Compound, Case, Functional, Remark, "Apparent activation barrier, referenced to the gas-phase reactant [eV]"
Ru(CH₂CHCHCH₂)(CO)₃* → Ru(CH₂CHCHCH)(CO)₃* + H* on Ru(0001) precovered with 7.5 NH/nm², 1.59 nm² cell, RPBE//rev-vdW-DF2, the layer has a lower arrangement that the search missed, 0.97